We ran PBEsol on orthorhombic CdO3Ti (No. 62) (uniaxial [001] strain of -1.6%) (remark: doubtful) and found that its average electron effective mass is 0.83 mₑ.
Experiment gives unstrained O3SiZn (amorphous) a refractive index of 1.65 (at 589 nm). We ran PBEsol on O3SiZn (No. 155) (-1% equibiaxial strain in (0001)) and found that its softest optical mode frequency at q = 0 (negative if unstable) is 93.98 cm-1, its ⟨ε_∞⟩ is 3.866, its zero-frequency electronic refractive index (directional average) is 1.966 and its n_e − n_o is -0.039.
When Ni2RuAl4 (R3m) is calculated with LDA (remark: doubtful: the average over energy may be far from the value at the Fermi level itself, and can even change the other way), the near-Fermi-level density of states (DOS, window half-width ≈ 0.2 eV) is 0.685 states/eV per atom.
We ran HSE06 on Cd6HfO8 (Fm-3m) (at 2 GPa) and found that its computed E_gap is 1.58 eV.
When HfTiNb2Si8 (P2) is calculated with LDA (remark: doubtful: it includes the strain energy of another functional's geometry), the ΔH_f is -0.62 eV atom⁻¹.
In experiments on GeO2 (amorphous), the Poisson's ratio is 0.192 and the longitudinal speed of sound is 3510 m/s. In experiments on GeO2 (rutile, P42/mnm), the transverse speed of sound is 4.9 km/s (298 K) and the Debye temperature is 773.3 K (293 K, from elastic constants, Hill average of single-crystal elastic constants, ultrasonic pulse). We ran MACE-MPA-0 (machine-learned potential) on beta-cristobalite-type GeO2 (No. 122) and found that its elastic constant C44 is 18.33 GPa, its ν_H is 0.204, its longitudinal sound speed in the polycrystalline material is 3.926 km/s, its v_t (polycrystal) is 2.395 km/s and its Debye temperature from elastic constants is 305.7 K.
When Co4FeTa (No. 216) (with the lattice vectors of HfFeCo4) is calculated with PBEsol, the near-Fermi-level density of states (DOS, window half-width ≈ 0.2 eV) is 1.319 states/eV per atom, the spin polarization P close to the Fermi level is -58.13 % and the largest on-site spin moment is 2.663 μ_B.
When InAl3As3P (Amm2) (+4.5% shear strain between [100] and [001]) is calculated with PBE0, the computed E_gap is 2.39 eV.